crystal & system & functional & remark & dopant or impurity segregation energy, bulk Mo substitutional site as zero (negative if trapped) [eV] \\
\hline
Pt at the Σ9 (114)[1-10] symmetric tilt grain boundary in bcc Mo & substituting for Mo 1.9 Å from the boundary plane, one solute atom per 0.84 nm² & r2SCAN meta-GGA & this method missed its lab check & -0.81 \\